{"formula": "hexagonal ordered Hf0.5Zr0.5Mn2", "sg": "P6_3mc, hexagonal", "xc": "r²SCAN", "formation energy from the elements [eV atom⁻¹]": -0.18}
{"formula": "rhombohedral C8H18F6O6P2S2", "sg": "R-3m, rhombohedral", "xc": "r²SCAN+rVV10", "electron effective mass [mₑ]": 4.50}